Crystal	Case	Functional	Remark	D(0 K) [eV]
the gas-phase dissociation acnac⁺ (rearranged) → CH3CCHC(O)CH3 + NMe⁺ (rearranged)	parent molecule: the neutral radical of the 4-methylamino-3-penten-2-onato ligand	ωB97M-V//ωB97X-D3(BJ)	not checked against measurements	5.64